DFT results

According to r2SCAN meta-GGA, Mn2VTe4 in C2/m, monoclinic has an average net Bader charge per Mn atom of 0.97 e, an average net Bader charge per V atom of 1.11 e and an average net Bader charge per Te atom of -0.76 e.